| Formula | System | Theory | Remark | ⁶⁷Zn NQCC (C_Q) [MHz] |
|---|---|---|---|---|
| a-InGaZnO<sub>4</sub> obtained at a quenching rate of 3 K ps⁻¹ | Zn atom (bonded to 4 O; 3.59 Å from the defect) at an O vacancy holding two H (charge +2; as one H on metal and a hydroxyl; the missing O was bonded to 3 Ga; nearest metals Ga at 1.6 Å, Ga at 2.1 Å, Ga at 2.7 Å, Ga at 2.9 Å and In at 3.4 Å) | LAK on r²SCAN geometries | such values missed their lab check; a learned potential made the glass; includes a lasting rearrangement of the glass | 13.9 |